Calculated properties

crystal, system, theory, remark, result
α-quartz SiO2(0001) with 9.7 geminal silanols per nm², "etch step (*O)2Si(OH)2 + HF(g) + NH3(g) → (*O)SiF(OH)2 + *OH + NH3(g) (HF breaking the Si-O back bond, with NH3 as the proton's relay), 1.44 nm² cell", RPBE//r2SCAN+rVV10, not checked against measurements; a better way to the gas may need less, energy change on desorption of the gaseous product 0.08 eV
Pt(111) with a terrace F density of 0.9 per nm², "etch step *PtF4 + *F → PtF5(g) (the Pt is an adatom, and takes F from the terrace), surface unit cell of 1.07 nm²", RPBE//r2SCAN+rVV10, not checked against measurements; its electronic state is in doubt; the open-shell product is less sure, energy change on desorption of the gaseous product 2.06 eV
fluorinated m-ZrO2(-111) with 18.0 F/nm², "ligand transfer F* + SiHCl(CH3)2 → Cl* + SiHF(CH3)2, which hands Cl to a top Zr atom (originally bonded to 5 F and 3 O), surface unit cell of 1.33 nm²", rev-vdW-DF2//r2SCAN+rVV10, "not checked against measurements; includes a rearrangement after desorption; the ligand ends on another atom; the starting site has a lower form; the surface is metastable, as it has a lower form", energy change on desorption of the gaseous product -0.50 eV
otherwise H-capped (0001) surface of the 4H polytype of SiC, "reaction CH3* + H* → CH4(g) (recombinative desorption) at two neighbouring top atoms (Si-CH3 and Si-H), 0.98 nm² surface cell", RPBE//r2SCAN+rVV10, not checked against measurements; includes a rearrangement after desorption, energy required to desorb the gaseous product -0.58 eV
amorphous AlOF, "ligand transfer F* + Hacac → acac* + HF, which hands acac to a top Al atom (originally bonded to 4 F and 2 O), 1.39 nm² cell", rev-vdW-DF2//r2SCAN+rVV10, not checked against measurements; includes a rearrangement after desorption; one site of one small amorphous model; other bonds change too; the product has a lower form; the starting site has a lower form, energy change on desorption of the gaseous product -0.38 eV
Mo(110) with a terrace Cl density of 0.9 per nm², "etch step *MoCl + *Cl → MoCl2(g) (the Mo is an adatom, and takes Cl from the terrace), surface unit cell of 1.12 nm²", RPBE//r2SCAN+rVV10, not checked against measurements; the open-shell product is less sure, E_des (from the most stable adsorbed form found) 4.55 eV
"hydroxylated m-HfO2(-111) (2.3 terminal OH nm⁻², 2.3 bridging OH nm⁻²)", "reaction O-H* + Ir(acac)3 → O-Ir(acac)2* + Hacac (first ligand exchange), surface cell area 1.31 nm²", RPBE//r2SCAN+rVV10, not checked against measurements, ΔE_des of the gaseous product 0.03 eV
Cl-covered Si(001)-2×1 with rebonded SB steps, "reaction Si2H6(g) + Cl* → SiH3* + SiH3Cl(g) (exchange with a surface group; the two bonds swap partners) at a surface Si atom that is rebonded to a step, 4.73 nm² cell", RPBE//r2SCAN+rVV10, not checked against measurements; includes a rearrangement after desorption; other bonds change too; the product isn't quite the equation's, ΔE_des of the gaseous product -2.67 eV